Calculated properties

Within r2SCAN, Taᵢ in rhombohedral LaAlO₃ (remark: the guest may have taken a host atom's site; this charge state isn't settled) is found to have a nearest-neighbour distance dNN of Ta (neighbour: O), charge +5 of 1.89 Å and a nearest-neighbour distance dNN of Ta (neighbour: O), charge +4 of 1.90 Å.